Cr₃Ge (Pm3̄n, cubic) by DFT (r2SCAN) -> Cr-projected mean phonon frequency 221 1/cm, Ge-projected mean phonon frequency 194 1/cm
Na₄MgGe₂Se₆ (C2, monoclinic) by DFT (r2SCAN) -> Na-projected mean phonon frequency 136 1/cm, Mg-projected mean phonon frequency 182 1/cm, Ge-projected mean phonon frequency 208 1/cm, Se-projected mean phonon frequency 126 1/cm
VCoB₃ (Cmcm, orthorhombic) by DFT (r2SCAN) -> V-projected mean phonon frequency 301 1/cm, Co-projected mean phonon frequency 255 1/cm, B-projected mean phonon frequency 649 1/cm
EuPS3 (P21/c) by DFT (r2SCAN) -> Eu-projected mean phonon frequency 77 1/cm, P-projected mean phonon frequency 414 1/cm, S-projected mean phonon frequency 237 1/cm
C₁₄H₂₆CoO₆ (P1̄, triclinic) by r²SCAN+rVV10 -> Co-projected mean phonon frequency 211 1/cm, H-projected mean phonon frequency 1643 1/cm, C-projected mean phonon frequency 806 1/cm, O-projected mean phonon frequency 494 1/cm
KZn₂(BO₃)Br₂ (R32, rhombohedral) by DFT (r2SCAN) -> K-projected mean phonon frequency 103 1/cm, Zn-projected mean phonon frequency 185 1/cm, B-projected mean phonon frequency 904 1/cm, O-projected mean phonon frequency 511 1/cm, Br-projected mean phonon frequency 86 1/cm
ordered Hg₀.₅Zn₀.₅Se (P4̄m2, tetragonal) by r²SCAN+rVV10 -> Hg-projected mean phonon frequency 61 1/cm, Zn-projected mean phonon frequency 140 1/cm, Se-projected mean phonon frequency 155 1/cm
Au2TeS (Cm) by r²SCAN+rVV10 -> Au-projected mean phonon frequency 87 1/cm, Te-projected mean phonon frequency 130 1/cm, S-projected mean phonon frequency 265 1/cm
TaW (Fd3̄m, cubic) by DFT (r2SCAN) -> Ta-projected mean phonon frequency 152 1/cm, W-projected mean phonon frequency 147 1/cm
Ca₂CuRh₃O₈ (Cm, monoclinic) by DFT (r2SCAN) -> average phonon frequency 356 1/cm, Debye temperature Θ_D based on the mean phonon frequency ⟨ω⟩ 683 K, maximum phonon gap 14 1/cm, ZPE 66.2 meV/atom, constant-volume specific heat capacity at 298 K 0.462 J/(g K)
CuGaI₄ (I4̄, tetragonal) by r²SCAN+rVV10 -> Cu-projected mean phonon frequency 106 1/cm, Ga-projected mean phonon frequency 170 1/cm, I-projected mean phonon frequency 85 1/cm
AgCd₂GaSe₄ (I4̄2m, tetragonal) by r²SCAN+rVV10 -> Ag-projected mean phonon frequency 73 1/cm, Cd-projected mean phonon frequency 99 1/cm, Ga-projected mean phonon frequency 176 1/cm, Se-projected mean phonon frequency 152 1/cm
CuInSe₂ (P3m1, trigonal) by r²SCAN+rVV10 -> Cu-projected mean phonon frequency 114 1/cm, In-projected mean phonon frequency 118 1/cm, Se-projected mean phonon frequency 149 1/cm
Zn₃Al₂Te₆ (R3, rhombohedral) by r²SCAN+rVV10 -> Zn-projected mean phonon frequency 137 1/cm, Al-projected mean phonon frequency 279 1/cm, Te-projected mean phonon frequency 109 1/cm
NiGaCr₄Se₈ (F4̄3m, cubic) by DFT (r2SCAN) -> average phonon frequency 180 1/cm, Debye temperature Θ_D based on the mean phonon frequency ⟨ω⟩ 345 K, maximum phonon gap 0 1/cm, ZPE 33.4 meV/atom, constant-volume specific heat capacity at 298 K 0.336 J/(g K)
Sc₄V₂O₉ (P3̄c1, trigonal) by r²SCAN+U -> Sc-projected mean phonon frequency 280 1/cm, V-projected mean phonon frequency 280 1/cm, O-projected mean phonon frequency 415 1/cm
NO₃Br (P2₁2₁2₁, orthorhombic) by r²SCAN+rVV10 -> N-projected mean phonon frequency 900 1/cm, Br-projected mean phonon frequency 123 1/cm, O-projected mean phonon frequency 481 1/cm
Ru2TiSi (Fm-3m) by DFT (r2SCAN) -> Ru-projected mean phonon frequency 205 1/cm, Ti-projected mean phonon frequency 278 1/cm, Si-projected mean phonon frequency 299 1/cm
LaRh₂O₆ (P3̄1m, trigonal) by DFT (r2SCAN) -> La-projected mean phonon frequency 99 1/cm, Rh-projected mean phonon frequency 253 1/cm, O-projected mean phonon frequency 415 1/cm
HgCdSe2 (R3m) by r²SCAN+rVV10 -> Hg-projected mean phonon frequency 58 1/cm, Cd-projected mean phonon frequency 98 1/cm, Se-projected mean phonon frequency 147 1/cm
Sm₂Tc₂O₇ (Fd3̄m, cubic) by DFT (r2SCAN) -> Sm-projected mean phonon frequency 128 1/cm, Tc-projected mean phonon frequency 244 1/cm, O-projected mean phonon frequency 428 1/cm
Mn₁₁Pd₂₁ (P4/mmm, tetragonal) by DFT (r2SCAN) -> Mn-projected mean phonon frequency 171 1/cm, Pd-projected mean phonon frequency 138 1/cm
C14 CrBe₂ by DFT (r2SCAN) -> Cr-projected mean phonon frequency 242 1/cm, Be-projected mean phonon frequency 546 1/cm
Ba₃Pt₂ZrO₉ (P6₃/mmc, hexagonal) by DFT (r2SCAN) -> Ba-projected mean phonon frequency 93 1/cm, Pt-projected mean phonon frequency 202 1/cm, Zr-projected mean phonon frequency 241 1/cm, O-projected mean phonon frequency 410 1/cm